First-principles data

* HfZrO4 in Pc, Mg on Hf's site next to Y on Hf's site, polar orthorhombic phase, Hf and Zr in alternate (001) planes, charge -1, atom: Y with 7 O at 2.14 to 3.05 Å, part of the defect: r2SCAN ΔSCF (remark: such values missed their lab check, which had only other elements) core-level Y 3d binding-energy shift (relative to Y on Hf's site at charge -1) 0.29 eV, initial-state part of the Y 3d shift (relative to Y on Hf's site at charge -1) 0.33 eV, final-state (screening) part of the Y 3d shift (relative to Y on Hf's site at charge -1) -0.04 eV